formula, symmetry, system, method, remark, activation energy for diffusion with a frozen-in vacancy concentration [eV]
Ru₂Al₃, "I4/mmm, no. 139", "vacancy-mediated Au diffusion, on Ru's site, paired with a vacancy of Ru", r2SCAN, this method missed its lab check; an upper bound, 3.19
hafnium carbide, "Fm3̄m, no. 225", "vacancy-mediated La diffusion, on Hf's site, paired with a vacancy of Hf", PBEsol on r²SCAN geometries, the same calculation in r2SCAN missed its lab check; an upper bound; a lower path may be missing, 2.14
RuTi, "Pm3̄m, no. 221", "vacancy-mediated Ca diffusion, on Ti's site, paired with a vacancy of Ti", PBEsol on r²SCAN geometries, the same calculation in r2SCAN missed its lab check; may not be converged with the cell's size; an upper bound, 2.71
TaN, P-62m, "Be migration by the vacancy mechanism, on Ta's site, paired with a vacancy of Ta", PBEsol on r²SCAN geometries, the same calculation in r2SCAN missed its lab check; may not be converged with the cell's size, 4.04
TiSi, Pnma, "Zr migration by the vacancy mechanism, on Ti's site, paired with a vacancy of Ti, axes b < c < a", r2SCAN, this method missed its lab check, 3.42
IrAl, "Pm3̄m, no. 221", "vacancy-mediated Si diffusion, on Ir's site, paired with a vacancy of Ir", optB86b-vdW on r²SCAN geometries, the same calculation in r2SCAN missed its lab check; an upper bound, 3.59